Calculated properties

AgAuSn2 (space group P21/m); r²SCAN; width of the hyperbolic region 0.00 eV; average imaginary part of the interband relative permittivity (800–2500 nm) 64
Ag2Al3 (space group R-3m); r²SCAN; width of the hyperbolic region 0.00 eV; average imaginary part of the interband relative permittivity (800–2500 nm) 72
Ba6Pt2NBr3 (space group C2/m); r²SCAN+rVV10; width of the hyperbolic region 0.00 eV; average imaginary part of the interband relative permittivity (800–2500 nm) 5.1
La2Pd4ZnAl3 (space group P-4m2); r²SCAN; width of the hyperbolic region 0.00 eV; average imaginary part of the interband relative permittivity (800–2500 nm) 41
Au2GeTe (space group R-3m); r²SCAN; width of the hyperbolic region 0.00 eV; average imaginary part of the interband relative permittivity (800–2500 nm) 49
SrPt2SnSb (space group P4/nmm); r²SCAN; width of the hyperbolic region 0.00 eV; average imaginary part of the interband relative permittivity (800–2500 nm) 25
MgRuGe (space group Pnma); r²SCAN; width of the hyperbolic region 0.00 eV; average imaginary part of the interband relative permittivity (800–2500 nm) 35
Ir4CuAl5 (space group P4/mmm); r²SCAN; width of the hyperbolic region 0.00 eV; average imaginary part of the interband relative permittivity (800–2500 nm) 32
LaMgCuGa2 (space group I-4m2); r²SCAN; width of the hyperbolic region 0.00 eV; average imaginary part of the interband relative permittivity (800–2500 nm) 25
MnCu3 (space group I4/mmm); r²SCAN; width of the hyperbolic region 0.00 eV; average imaginary part of the interband relative permittivity (800–2500 nm) 17
Ca6Mg2In (space group P-3m1); r²SCAN; width of the hyperbolic region 0.00 eV; average imaginary part of the interband relative permittivity (800–2500 nm) 32
BaPt6Si4 (space group P1); r²SCAN; width of the hyperbolic region 0.00 eV; average imaginary part of the interband relative permittivity (800–2500 nm) 40
MoPd4Cu (space group Pmmm); r²SCAN; width of the hyperbolic region 0.00 eV; average imaginary part of the interband relative permittivity (800–2500 nm) 54
CaNi4Si4 (space group I4/m); r²SCAN; width of the hyperbolic region 0.00 eV; average imaginary part of the interband relative permittivity (800–2500 nm) 8.7
Ba2Pd17 (space group R-3m); r²SCAN; width of the hyperbolic region 0.00 eV; average imaginary part of the interband relative permittivity (800–2500 nm) 45
SrLaIr2Ge4 (space group Amm2); r²SCAN; width of the hyperbolic region 0.00 eV; average imaginary part of the interband relative permittivity (800–2500 nm) 28